When Ni migration by the interstitial mechanism in MoSi2 in I4/mmm is calculated with RPBE on r2SCAN geometries (remark: not checked against measurements), the barrier to migration parallel to the (001) plane is 3.41 eV and the upper bound on the migration barrier for three-dimensional diffusion is 3.66 eV.

We ran PBEsol on the V_Si defect in titanium silicide TiSi2 in Fddd, no. 70 (a < b < c axis setting) (remark: the same calculation in r2SCAN missed its lab check on diffusion in compounds) and found that its migration energy along a is 0.50 eV, its Ea for diffusion ∥ a, including the formation energy, stoichiometric material at 300 °C is 3.22 eV, its migration barrier along b is 0.50 eV, its E_f + Em for diffusion along [010], stoichiometric crystal at 300 °C is 3.22 eV, its migration energy Em (∥ c) is 0.74 eV and its activation energy for diffusion along c (formation + migration), stoichiometric crystal at 300 °C is 3.47 eV.